Calculated properties

monoclinic Sc$_{2}$HfTaC$_{4}$ (P2/m, monoclinic) | r²SCAN | average Bader volume of Sc 9.1 Å^3 | average Bader volume of Hf 10.9 Å^3 | average Bader volume of Ta 11.1 Å^3 | average Bader volume of C 14.2 Å^3